{"compound": "Sr₃Fe₂Ge₄O₁₄", "space_group": "C2", "method": "r2SCAN", "total magnetic moment per atom [Bohr magnetons per atom]": 0.00}
{"compound": "Sr2Cu2Cr2TeS5", "space_group": "Pm", "method": "SCAN+rVV10", "total magnetic moment per atom [Bohr magnetons per atom]": 0.50}
{"compound": "CdMnOS", "space_group": "Pmmn", "system": "spins parallel", "method": "HSE06", "total magnetic moment per atom [Bohr magnetons per atom]": 1.19}
{"compound": "ScInGaCrO6", "space_group": "R3", "method": "r2SCAN", "total magnetic moment per atom [Bohr magnetons per atom]": 0.30}
{"compound": "Ru-Ni compound Ru₅Ni₃", "space_group": "Im3̄m", "method": "MS-B86bl", "total magnetic moment per atom [Bohr magnetons per atom]": 0.21}
{"compound": "HfZrCo2Pt2Zn2", "space_group": "P-4m2", "method": "r2SCAN", "total magnetic moment per atom [Bohr magnetons per atom]": 0.26}
{"compound": "strontium vanadium fluoride SrVF₆", "space_group": "Fm3̄m", "system": "at the lattice parameters of SrMoF₆", "method": "LDA", "total magnetic moment per atom [Bohr magnetons per atom]": 0.12}
{"compound": "CoPt6Sn", "space_group": "P4/mmm", "system": "+2% biaxial strain in the (001) plane", "method": "WC", "total magnetic moment per atom [Bohr magnetons per atom]": 0.44}
{"compound": "Co-Ru-Cu compound CoRuCu₁₀", "space_group": "Cm", "system": "Cm-type ordering", "method": "HSEsol", "total magnetic moment per atom [Bohr magnetons per atom]": 0.27}
{"compound": "CsVAs₂O₇", "space_group": "C2", "system": "+4.5% isotropic strain within the (010) plane", "method": "CAM-B3LYP", "total magnetic moment per atom [Bohr magnetons per atom]": 0.18}
{"compound": "Cr5NiSe8", "space_group": "P2/m", "method": "PBEsol", "remark": "doubtful", "total magnetic moment per atom [Bohr magnetons per atom]": 0.99}
{"compound": "UAg2", "space_group": "Cmcm", "method": "HSE06", "total magnetic moment per atom [Bohr magnetons per atom]": 1.21}
{"compound": "RuCo3Ag", "space_group": "R3m", "system": "at 2 GPa", "method": "PBEsol", "total magnetic moment per atom [Bohr magnetons per atom]": 0.93}
{"compound": "barium gadolinium sulfide BaGd₂S₃", "space_group": "C2/m", "system": "at the lattice parameters of BaGd₂Se₃", "method": "PBEsol", "total magnetic moment per atom [Bohr magnetons per atom]": 0.00}
{"compound": "EuHCl", "space_group": "P4/nmm", "system": "uniaxial strain ε = -1% along [110]", "method": "PBE0", "total magnetic moment per atom [Bohr magnetons per atom]": 2.33}
{"compound": "Mn-Fe-Ni compound MnFe₃Ni₁₂", "space_group": "P4/mmm", "method": "PBEsol", "total magnetic moment per atom [Bohr magnetons per atom]": 1.19}